Computed values

DFT (PBEsol) run on monoclinic SrGa2Al2 (010) surface (space group C2/m), 4.4 Å slab finished: E_vac − EF = 3.84 eV